[r2SCAN meta-GGA] wurtzite zinc(II) oxide, Ag dopant on a Zn site adjacent to an Al dopant on a Zn site (Ag_{Zn}–Al_{Zn}), charge 0, atom: O with 1 Al at 1.74 Å, 2 Zn at 1.97 to 1.98 Å and 1 Ag at 2.37 Å, 1.7 Å from the defect: Bader charge of O (ground state) = -1.43 e, change in the Bader charge of O (from the perfect crystal) = -0.16 e